[r²SCAN] Y3Ga8 in #12: reflectivity at 450 nm = 55 %, reflectivity at 550 nm = 55 %, reflectivity at 633 nm = 55 %, reflectivity at 650 nm = 55 %